DFT results

[transition-state theory on optB88-vdW//r2SCAN+rVV10] a-SiO2 (4.1 OH/nm²), reaction O-[C3H9Si]* + Ru(EtCp)2 → O-Ru(EtCp)* + [C3H9Si]EtCp (Ru(EtCp)2 = bis(ethylcyclopentadienyl)ruthenium) at a full inhibitor layer of hexamethyldisilazane (bound by SiMe3(NHSiMe3) + H* → SiC3H9* + SiC3H11N; 2.8 per nm²), at a gas pressure of 10 Pa, in a 1.45 nm² simulation cell (remark: not checked against measurements; from a constrained structure, not a true saddle; one patch of a glass that a learned potential made; the slab has a lower form; with estimated vibrations): Arrhenius parameter E_a for the rate constant from the adsorbed state at 250 °C = 4.15 eV, log10 of the first-order rate constant for reaction of the adsorbed species, in s⁻¹, at 250 °C = -28.9, log10 of the reaction probability per surface collision at 250 °C = -40.4